crystal & symmetry & system & functional & remark & surface energy [J/m²] \\
\hline
monoclinic Sr$_3$CuRhO$_6$(1 1 $\bar{1}$) surface & No. 15 & - & DFT (r2SCAN) & - & 1.03 \\
monoclinic InAl$_3$N$_4$(3 1 $\bar{3}$) surface & No. 8 & - & DFT (r2SCAN) & - & 1.98 \\
Heusler Co2FeSn & Fm-3m & (311) surface & DFT (r2SCAN) & - & 1.86 \\
hexagonal Sr$_3$SbBO$_3$(11$\bar{2}$8) surface & No. 194 & - & DFT (r2SCAN) & - & 0.83 \\
trigonal Ca$_3$Al$_3$SbSi$_2$O$_{14}$(11$\bar{2}$1) surface & No. 150 & - & DFT (r2SCAN) & may be polar & 1.37 \\
triclinic TiV$_5$($\bar{1}$ 1 1) surface & No. 2 & - & DFT (r2SCAN) & - & 2.48 \\
orthorhombic RbGd$_2$CuTe$_4$(0 0 1) surface & No. 63 & - & DFT (r2SCAN) & - & 0.33 \\
tetragonal YTh$_2$Si$_2$(2 0 1) surface & No. 127 & - & DFT (r2SCAN) & - & 1.33 \\
BaSrO2 & R-3m & (10-14) surface & DFT (r2SCAN) & - & 0.48 \\
Ba2AgScO4 & P4/mmm & (110) surface & DFT (r2SCAN) & - & 0.84 \\
TeCl & C2/m & (40-3) surface & r2SCAN+rVV10 & - & 0.19 \\
tetragonal osmium sesquisilicide (Os$_2$Si$_3$) & No. 116 & (1 0 1) slab & DFT (r2SCAN) & may be polar & 2.37 \\
CaPt2Si & P6222 & (11-21) surface & DFT (r2SCAN) & - & 1.34 \\
YInO3 & P63cm & (21-30) surface & DFT (r2SCAN) & - & 1.18 \\
orthorhombic NaLuTi$_2$O$_6$(2 1 0) surface & No. 31 & - & DFT (r2SCAN) & - & 1.16 \\
orthorhombic Mn$_3$Al$_2$B$_2$(0 4 1) surface & No. 65 & - & DFT (r2SCAN) & - & 1.89 \\
PrNiO3 & R-3c & (11-20) surface & DFT (r2SCAN) & - & 1.35 \\
A15 Nb$_3$Ir(1 0 0) surface & - & - & DFT (r2SCAN) & - & 2.76 \\
tetragonal Ca$_2$Ni$_6$P$_5$(1 0 5) surface & No. 139 & spin polarization neglected & DFT (r2SCAN) & - & 1.09 \\
AgCu2SbTe4 & I-42m & (103) surface & r2SCAN+rVV10 & - & 0.45 \\
Cu4ZrSe4 & I-42m & (101) surface & DFT (r2SCAN) & perhaps lowered by a distortion & 0.58 \\
orthorhombic Ti$_4$GeSi$_7$(1 0 1) surface & No. 24 & - & DFT (r2SCAN) & - & 1.92 \\
sodalite-type tetracalcium trialuminate(1 1 0) surface & - & - & DFT (r2SCAN) & may be polar & 1.64 \\
tetragonal BaIn$_6$(2 1 0) surface & No. 125 & - & DFT (r2SCAN) & - & 0.55 \\
orthorhombic La$_3$SbN$_2$(1 1 1) surface & No. 59 & - & r2SCAN+rVV10 & - & 0.93 \\
TiTaSi & Fddd & (013) surface & DFT (r2SCAN) & - & 2.51 \\
tetragonal Os$_2$Ge$_3$(1 1 3) surface & No. 116 & - & DFT (r2SCAN) & may be polar & 1.88 \\
Ca2NBr & R-3m & (0001) surface & r2SCAN+rVV10 & - & 0.69 \\
Ir2Pb3 & R-3c & (11-23) surface & DFT (r2SCAN) & - & 0.79 \\
C14 ZrFe$_2$(20$\bar{2}$1) surface & - & - & DFT (r2SCAN) & - & 2.40 \\
hexagonal NbFeB(10$\bar{1}$0) surface & No. 189 & - & DFT (r2SCAN) & - & 3.38 \\
cubic trisodium oxybromide (Na$_3$OBr) & No. 221 & (1 1 0) slab & DFT (r2SCAN) & - & 0.58 \\